Calculated properties

KLi7O4 in P-43m / DFT-PBEsol (remark: doubtful: the cell and its end members may not have kept one structure) / energy of mixing ΔE_mix (reference states: Li₂O and K₂O, both in space group Fm3̄m): 207.6 meV per atom